DFT results

r2SCAN meta-GGA run on Fe3 Ga1 Ge2 (11-21) surface in P6/mmm, no. 191 finished: surface energy γ = 1.65 J/m²